Simulation summary

We ran PBEsol on the band of the O-H stretch of OH bonded to Si (one mode per cell) on amorphous Si₂N₂O slab bearing 1.7 NH₂, 3.4 OH and 3.4 NH per square nanometer of surface (1.2 nm² cell) (remark: such values missed their lab check in r2SCAN+rVV10; one small patch, and a learned potential made the glass) and found that its ν̃_harm is 3703 cm⁻¹.
When a lone Hf adatom at a step of Ir(100) whose edge runs along a close-packed row is calculated with PBEsol, the energy at the lower step edge relative to the terrace is -0.444 eV.
We ran PBEsol on HSE06 geometries on F on O's site next to a vacancy of O in HfO2 (space group Pca21) (charge 0, spin 1/2, on the O site with 3 Hf at a mean 2.10 Å and the O site with 4 Hf at a mean 2.18 Å, about C1 symmetry) (remark: the electron may be partly the host's own) and found that its net unpaired spin on all fluorine atoms combined is 0.05 electrons, its net unpaired spin on all hafnium atoms combined is 0.68 electrons and its net unpaired spin on all oxygen atoms combined is 0.27 electrons.
We ran RPBE on r2SCAN geometries on Si_{B} in HfB₂ (space group P6/mmm) (rich limits set by the pure elements or spontaneous vacancies, ignoring other compounds) (remark: not checked against measurements; may not be converged with the cell's size) and found that its solution energy of Si under Hf-rich conditions, relative to bulk Si is 1.23 eV and its solution energy of Si under B-rich conditions, relative to bulk Si is 2.69 eV.
We ran r2SCAN+rVV10 on antipolar orthorhombic (Pbca) Hf0.5Zr0.5O2 with Al on 6.25% of the cation sites and compensating vacancies on 1.56% of the O sites (clamped to the polar phase's (001) plane at +1% biaxial strain, in its own lowest orientation, one quasi-random Hf15Zr15Al2O63 cell) and found that its average QTAIM atomic charge of Al is 2.59 e, its average QTAIM atomic charge of Hf is 2.73 e, its average QTAIM atomic charge of Zr is 2.68 e and its average QTAIM atomic charge of O is -1.37 e.
When an O atom (bonded to 2 Al at 1.70 to 1.72 Å with an angle of 145°; 2.6 Å from the defect's centre; 1.8 Å into the amorphous Al2O3 from the interface) at an O vacancy (charge 0; 0.6 Å into the amorphous In3GaZn2O8 from the interface) in a stack of amorphous Al₂O₃/amorphous In₃GaZn₂O₈ heterostructure is calculated with PBEsol ΔSCF on HSE06 geometries (remark: atoms' shifts narrowly missed their lab check; one small model of the interface), the EB − ⟨EB⟩ for O 1s (average taken inside the amorphous Al₂O₃ without the defect) is -1.07 eV, the O 1s ΔBE (initial-state part, ref. mean BE inside a-Al₂O₃ without the defect) is -0.59 eV and the ΔBE(O 1s), final-state component, w.r.t. avg. BE inside defect-free a-Al₂O₃ is -0.48 eV.
We ran LAK on r2SCAN geometries on an O atom (bonded to 3 In; 2.81 Å from the defect) at two interstitial H from a split H2 (charge 0; as one H on metal and a hydroxyl; the metals nearest to either H are In at 1.9 Å, In at 2.1 Å, In at 2.6 Å, In at 2.6 Å and In at 3.1 Å) in amorphous form of In₂O₃ (remark: such values missed their lab check; a learned potential made the glass; includes a lasting rearrangement of the glass) and found that its oxygen-17 quadrupolar coupling C_Q is 2.49 MHz.
We ran rev-vdW-DF2 on RhCl on Al/Rh-terminated RhAl(110) with 5.9 preadsorbed Al(CH₃) per nm² (1.01 nm² cell) and found that its q_ads (Bader) is -2.02 e, its work function change upon adsorption, ΔΦ is 0.82 eV and its ω_max of the adsorbate (harmonic) is 326 cm⁻¹.
When Ca-doped antipolar orthorhombic Pbca ZrO₂ with 6.25% Ca on the cation sites and 3.12% charge-compensating O vacancies on the O sites (clamped to the polar phase's (001) plane at -2% biaxial strain, in its own lowest orientation, one quasi-random Zr30Ca2O62 cell) is calculated with r²SCAN (remark: not checked against measurements; the monoclinic phase is strongly distorted), the ΔE relative to the m-phase film is -27.7 meV per formula unit.
We ran detailed balance with unit sticking on rev-vdW-DF2 on Al(C2H5)2Cp adsorbed on Al-terminated D023-ZrAl3(110) (remark: this method missed its lab check on binding energies; some starts fell apart, so it may be short-lived) and found that its log10 k_des (s⁻¹) at 200 °C is 4.0, its log10 k_des (s⁻¹) at 300 °C is 6.6 and its log10 k_des (s⁻¹) at 400 °C is 8.4.
We ran r2SCAN+rVV10 on one F atom on free-standing graphene with a trivacancy (where it lands) and found that its perpendicular distance to the sheet mid-plane is 0.77 angstrom, its atoms-in-molecules (Bader) charge of the fluorine atom is -0.67 e, its magnetic moment in the PAW sphere of F is 0.00 μ_B, its minimum interatomic distance d_min between guest fluorine and the sheet's carbon is 1.34 angstrom, its maximum atomic displacement in the sheet is 0.42 angstrom and its total magnetic moment is 0.00 μ_B.
When Si-site C at the Si-core Frank partial dislocation of vacancy character in SiC (space group P6₃mc) (4H polytype, Burgers vector 1/4[0001], line along ⟨11-20⟩, fault plane (0001), lowest core structure found, one defect per 12.3 Å of line) is calculated with HSE06 on r2SCAN geometries (remark: not checked against measurements), the lowest-formation-energy charge state in the dislocation core, EF at midgap is 0.00 e, the thermodynamically stable defect charge state in bulk, midgap Fermi level is 0.00 e and the core-site defect level (+2/0) above bulk Ev is 1.11 eV.
When an ordered monolayer of the carboxylic acid C9H18O2 (R-COOH → RCOO* + ½ H2, R = octyl) on bare CoSi2(111), ending in a Si-Co-Si trilayer (4.1 molecules per nm², 2 per cell) is calculated with optB88-vdW on rev-vdW-DF2 geometries (remark: this kind of calculation missed its lab check; such changes were mostly too negative; noisy by about 0.05 eV), the ΔWF upon coating is -2.57 eV.
When the reaction RhO(MeCp)* → RhO* + (MeCp)* on Rh(100) is calculated with rev-vdW-DF2 (remark: this method missed its lab check; a bond is so stretched that an adsorbate may be little more than its pieces), the Ea from the adsorbed reactant is 0.62 eV.
When Os_{Zr} in m-ZrO₂ (charge +2, spin 1, about C1 symmetry, nucleus: O with 1 Os at 2.02 Å and 3 Zr at 2.24 to 2.39 Å, 2.02 Å from the atom with the most spin) is calculated with HSE06, the ¹⁷O isotropic hyperfine coupling constant is -4.49 MHz, the anisotropic part b of the ¹⁷O hyperfine interaction (A∥ = a_iso + 2b) is -4.84 MHz, the CQ(¹⁷O) is -5.68 MHz, the η_EFG is 0.35, the Voronoi atomic spin population ρ is 0.087 electrons and the spin-up minus spin-down s occupation in the atom's PAW sphere is 0.001 electrons.
When vanadium (V, which isn't a vacancy) on Al's site in alpha-Al2O3 (space group R-3c) (charge +1, spin 1/2, about C1 symmetry, nucleus: Al with 6 O at 1.84 to 1.98 Å, 3.55 Å from the atom with the most spin) is calculated with DD-PBE0 on HSE06 geometries, the aluminum-27 nuclear quadrupole coupling eQV_zz/h is 2.54 MHz and the Voronoi atomic spin population ρ is 0.003 electrons.